r2SCAN gives Cd2ZnSSe2 in I-4m2 an enthalpy of formation of -0.80 eV per atom.

LDA gives As2I2MoW in Pm, no. 6 (remark: doubtful: it includes the strain energy of another functional's geometry) an enthalpy of formation of -0.07 eV per atom.

PBE+D3(BJ) predicts that Cd3Cl8Zn in C2/m, no. 12 has an enthalpy of formation of -1.19 eV per atom.

revPBE gives Li3TlTeSe2 in P4/mmm an enthalpy of formation of -0.63 eV per atom.

PBEsol predicts that MoSi4W in Cmmm, no. 65 has an enthalpy of formation of -0.53 eV per atom.

PBE gives As2Mo2O in R-3m, no. 166 (remark: doubtful: it includes the strain energy of another functional's geometry) an enthalpy of formation of -0.15 eV per atom.

optB88-vdW predicts that a 2D sheet of HfSe6TaZr in Cm, no. 8 (1 ML) (remark: doubtful: it includes the strain energy of another functional's geometry) has an enthalpy of formation of -1.13 eV per atom.

PBEsol gives Cs3BrI2 in Cmmm an enthalpy of formation of -1.78 eV per atom.

r2SCAN predicts that As2O6Pb in P-31m, no. 162 has an enthalpy of formation of -1.45 eV per atom.

PET-OMAD-S (machine-learned potential) gives AsGa3InN3 in Cm, no. 8 an enthalpy of formation of -0.12 eV per atom.

LDA gives Au2MgPbSn2 in R3m, no. 160 (remark: doubtful: it includes the strain energy of another functional's geometry) an enthalpy of formation of -0.29 eV per atom.

PBE predicts that hafnium germanate (HfGeO4) in P2/c, no. 13 has an enthalpy of formation of -2.51 eV per atom.

PW91 predicts that AsBaPRh2 in I4mm, no. 107 (remark: doubtful: it includes the strain energy of another functional's geometry) has an enthalpy of formation of -0.91 eV per atom.

PBE predicts that Sc6Al3InN10 in Amm2 has an enthalpy of formation of -1.35 eV per atom.

PBE predicts that Ge2Ni2Y in I4/mmm, no. 139 has an enthalpy of formation of -0.70 eV per atom.

PET-MAD-S 1.6 (machine-learned potential) gives a 2D sheet of GaInSeTe an enthalpy of formation of -0.53 eV per atom.

r2SCAN predicts that TiNb2Al9 in C2/m has an enthalpy of formation of -0.47 eV per atom.

r2SCAN predicts that GaAlP2 in Pm (remark: doubtful: it includes the strain energy of another functional's geometry) has an enthalpy of formation of -0.63 eV per atom.

PBEsol gives MoN2Ti in P-3m1, no. 164 an enthalpy of formation of -1.17 eV per atom.

MACE-MPA-0+D3(BJ) (machine-learned potential) predicts that a 2D sheet of Bi2Sb4Te9 in Cm, no. 8 (1 ML) has an enthalpy of formation of -0.08 eV per atom.

PBE predicts that SSe2Sn4Te in Pmmm, no. 47 has an enthalpy of formation of -0.37 eV per atom.

RPBE predicts that I2Li4PbSe2 in P4/mmm, no. 123 (remark: doubtful: it includes the strain energy of another functional's geometry) has an enthalpy of formation of -0.98 eV per atom.

PBE predicts that AlAs4Ga5Sb2 in P1, no. 1 has an enthalpy of formation of -0.29 eV per atom.

PBE+D3 gives AlAs4In4P in R3m, no. 160 (remark: doubtful: it includes the strain energy of another functional's geometry) an enthalpy of formation of -0.30 eV per atom.

PBEsol predicts that Bi2GaIn in P-4m2, no. 115 has an enthalpy of formation of 0.03 eV per atom.

RPBE predicts that wolframite-type scandium tantalate in P2/c, no. 13 has an enthalpy of formation of -3.11 eV per atom.

PBE gives GaInTe2 in I222, no. 23 an enthalpy of formation of -0.25 eV per atom.

LDA gives GePd2Si in Pmn2_1, no. 31 (remark: doubtful: it includes the strain energy of another functional's geometry) an enthalpy of formation of -0.57 eV per atom.

r2SCAN+SOC predicts that a 2D sheet of Bi2GeTe4 in R3m, no. 160 (1 ML) (remark: doubtful: it includes the strain energy of another functional's geometry) has an enthalpy of formation of -0.10 eV per atom.

revTPSS gives a 2D sheet of C4GeSi3 (remark: doubtful: it includes the strain energy of another functional's geometry) an enthalpy of formation of 0.34 eV per atom.

r2SCAN gives AlBN2 in R3m, no. 160 (remark: doubtful: it includes the strain energy of another functional's geometry) an enthalpy of formation of -1.17 eV per atom.

r2SCAN predicts that magnesium peroxide (MgO2) in R-3m, no. 166 (remark: doubtful: it includes the strain energy of another functional's geometry) has an enthalpy of formation of -1.85 eV per atom. Experimentally, MgO2 (Pa-3) has a formation enthalpy of -622 kJ/mol (298 K).